DFT results

[transition-state theory on r2SCAN+rVV10] amorphous Al2O3 at an OH density of 7.2 nm⁻², with the O-Ru(C5H5)* product of RuCp2 + O-H* → O-Ru(C5H5)* + CpH, reaction Ru(C5H5)* + H2 → RuH* + CpH, in-plane cell area 1.11 nm², pressure of the gas 10 Pa (remark: not checked against measurements; a bond of the adsorbed molecule is much longer than in the gas; a lower path may exist; one patch of a glass that a learned potential made; the slab has a lower form; with estimated vibrations): log10 of the prefactor of the reaction from the adsorbed state in s⁻¹ (250 °C) = 13.2, log10 of the rate constant of the reaction from the adsorbed state in s⁻¹ (250 °C) = 0.6
[optB88-vdW//r2SCAN+rVV10] amorphous SiO2 with 4.1 OH per nm², reaction O-[C5H10F3Si]* + Ru(EtCp)2 → O-Ru(EtCp)* + [C5H10F3Si]EtCp (Ru(EtCp)2 = bis(ethylcyclopentadienyl)ruthenium) at a full inhibitor layer of (dimethylamino)dimethyl(3,3,3-trifluoropropyl)silane (bound by SiMe2(C2H4CF3)(NMe2) + H* → SiC5H10F3* + C2H7N; 2.1 per nm²), 1.45 nm² cell (remark: not checked against measurements; a higher saddle may lie on the way; one patch of a glass that a learned potential made; the slab has a lower form): transition-state energy (relative to the separated reactants) = 2.32 eV, activation barrier (from the adsorbed state) = 3.41 eV
[rev-vdW-DF2//r2SCAN+rVV10] amorphous Si3N4 with 4.3 NH2 and 4.3 NH per nm², carrying the product of Ru(PhEt)(Et-chd) → Ru(PhEt)* + Et-chd, reaction Ru(PhEt)* + H2 → RuH(PhEt·H)*, 1.16 nm² cell (remark: not checked against measurements; its edge-sharing tetrahedra may be unusually reactive; one patch of a glass that a learned potential made; the path runs on past a lower product; the precursor's own reaction is doubtful; the reference surface relaxed to a lower form; the slab has a lower form; the surface rearranged as it relaxed): reaction energy (from the separated reactants to the adsorbed products) = -0.95 eV
[rev-vdW-DF2//r2SCAN+rVV10] bare Cu(111) surface, reaction [C6H6N]* + Hf(MeCp)2Me2 → Me* + [C6H6N]Hf(MeCp)2Me (Hf(MeCp)2Me2 = dimethylbis(methylcyclopentadienyl)hafnium) at a full inhibitor layer of aniline (bound by aniline → C6H6N* + ½ H2; 5.4 per nm²), surface cell area 1.48 nm² (remark: not checked against measurements; a surface atom is drawn up, over an unknown barrier; an inhibitor lifts off the surface, over an unknown barrier; an unconfirmed saddle): transition-state energy (relative to the separated reactants) = 1.18 eV, activation barrier (from the adsorbed state) = 1.64 eV